Computed values

Zr3NiIr2Zn2Ga [Amm2] | r2SCAN meta-GGA | Zr 4d orbital occupancy per atom: 3.2 | zirconium 4d band centre (filled states only, Fermi level at zero): -2.61 eV | Ni 3d orbital occupancy per atom: 8.9 | nickel 3d band centre (filled states only, Fermi level at zero): -1.83 eV | Ir 5d orbital occupancy per atom: 8.0 | iridium 5d band centre (filled states only, Fermi level at zero): -3.16 eV
C9H14BrNO [Cc] | r2SCAN+rVV10 | N 2p orbital occupancy per atom: 2.6 | centre of gravity of the occupied N 2p states with respect to the top of the valence band: -6.62 eV | Br 4p orbital occupancy per atom: 5.1 | centre of gravity of the occupied Br 4p states with respect to the top of the valence band: -2.41 eV